AlH(CH3)2 adsorbed on Al-terminated RuAl(100) precovered with 2.5 Me-amd per nm², 1.61 nm² cell, Me-amd: N,N'-dimethylacetamidinate by r2SCAN+rVV10//rev-vdW-DF2 (remark: the same calculation in rev-vdW-DF2 missed its lab check on clean surfaces; the clean surface's cell may differ in width) → adsorption energy penalty vs. the clean surface (positive = weaker binding) 0.22 eV
adsorbed SiH2Cl2 on iPr-amd-precovered (1.3 nm⁻²) Ni/Si-terminated NiSi(111), 1.54 nm² cell, iPr-amd: N,N'-diisopropylacetamidinate by RPBE//rev-vdW-DF2 (remark: the same calculation in rev-vdW-DF2 missed its lab check on clean surfaces; the clean surface's cell may differ in width) → adsorption energy penalty vs. the clean surface (positive = weaker binding) 0.10 eV
Ru(CH3C(O)CHC(CH2)O)(acac)(CO)2 adsorbed on Ru(0001) precovered with 15.7 Si per nm², 1.59 nm² cell, acac: acetylacetonate by RPBE//rev-vdW-DF2 (remark: the same calculation in rev-vdW-DF2 missed its lab check on clean surfaces; an adsorbed state may be short-lived; the search may have missed a lower arrangement of the layer; the clean surface was searched harder than the layer) → adsorption energy penalty vs. the clean surface (positive = weaker binding) 0.02 eV
SiHCl3 adsorbed on Si-terminated Mo3Si(110) precovered with 5.9 I per nm², supercell area of 1.35 nm² by optB88-vdW//rev-vdW-DF2 (remark: the same calculation in rev-vdW-DF2 missed its lab check on clean surfaces; it binds differently on the clean surface) → adsorption energy penalty vs. the clean surface (positive = weaker binding) 0.15 eV
Ir(acac)(CO)2* on Ir(111) with 15.5 Zn per nm² preadsorbed, 1.61 nm² cell, acac: acetylacetonate by rev-vdW-DF2 (remark: this method missed its lab check on clean surfaces; it binds differently on the clean surface) → adsorption energy penalty vs. the clean surface (positive = weaker binding) 2.12 eV
RhCl(PF3)2 adsorbed on Rh(211) with an Al precoverage of 5.6 nm⁻², supercell area of 1.78 nm² by RPBE//rev-vdW-DF2 (remark: the same calculation in rev-vdW-DF2 missed its lab check on clean surfaces; an adsorbed state may be short-lived; it may split as it lands; a bond is so stretched that an adsorbate may be little more than its pieces; the clean surface was searched harder than the layer) → adsorption energy penalty vs. the clean surface (positive = weaker binding) 0.05 eV
Si3H8 adsorbed on the Cp-precovered, Co/Si-terminated CoSi(100) surface (1.9 Cp/nm²), supercell area of 1.56 nm² by optB88-vdW//rev-vdW-DF2 (remark: the same calculation in rev-vdW-DF2 missed its lab check on clean surfaces; an adsorbate has partly split; an adsorbed state may be short-lived; it may split as it lands; the clean surface's cell may differ in width) → adsorption energy penalty vs. the clean surface (positive = weaker binding) 0.34 eV
CH3O-precovered (8.6 nm⁻²), Al-terminated Al3Ta(110) with adsorbed Al(CH3)2, supercell area of 1.4 nm² by optB88-vdW//rev-vdW-DF2 (remark: the same calculation in rev-vdW-DF2 missed its lab check on clean surfaces; the surface itself rearranges; the layer rearranges into a higher form than its reference, and a lower one may exist; an adsorbed state may be short-lived; the layer has a lower arrangement that the search missed; it binds differently on the clean surface) → adsorption energy penalty vs. the clean surface (positive = weaker binding) -0.13 eV
MoCl4 adsorbed on Mo(321) precovered with 7.2 CO per nm², 1.11 nm² cell by r2SCAN+rVV10//rev-vdW-DF2 (remark: the same calculation in rev-vdW-DF2 missed its lab check on clean surfaces; the layer rearranges into a higher form than its reference, and a lower one may exist; an adsorbed state may be short-lived; it may split as it lands) → adsorption energy penalty vs. the clean surface (positive = weaker binding) 2.41 eV
SiH3SiH2 adsorbed on Ru/Si-terminated CsCl-type RuSi(110) precovered with 6.2 CO per nm², supercell area of 0.97 nm² by r2SCAN+rVV10//rev-vdW-DF2 (remark: the same calculation in rev-vdW-DF2 missed its lab check on clean surfaces; a bond is so stretched that an adsorbate may be little more than its pieces; an adsorbed state may be short-lived) → adsorption energy penalty vs. the clean surface (positive = weaker binding) 1.22 eV
Al(CH3CH(CH2)CH3)3 adsorbed on Al-terminated θ-CuAl2(001) precovered with 7.1 Cl per nm², supercell area of 1.83 nm² by rev-vdW-DF2 (remark: this method missed its lab check on clean surfaces; the surface itself rearranges; it may split as it lands; an adsorbed state may be short-lived; it binds differently on the clean surface) → adsorption energy penalty vs. the clean surface (positive = weaker binding) 0.21 eV
SiH3SiH2SiH2 adsorbed on a CoSi2(111) slab, Si-terminated and precovered with 3.4 EtCp per nm², supercell area of 1.49 nm² by r2SCAN+rVV10//rev-vdW-DF2 (remark: the same calculation in rev-vdW-DF2 missed its lab check on clean surfaces; a pose with a barely broken bond is lower; an adsorbed state may be short-lived; the layer has a lower arrangement that the search missed; the clean surface was searched harder than the layer; the clean surface's cell may differ in width) → adsorption energy penalty vs. the clean surface (positive = weaker binding) 1.05 eV
SiH3CH3 adsorbed on Si-terminated NbSi2(10-12) with 13.7 × 10¹⁴ atoms/cm² of predeposited Si, supercell area of 1.53 nm² by r2SCAN+rVV10//rev-vdW-DF2 (remark: the same calculation in rev-vdW-DF2 missed its lab check on clean surfaces; the layer has a lower arrangement that the search missed; it binds differently on the clean surface) → adsorption energy penalty vs. the clean surface (positive = weaker binding) 0.55 eV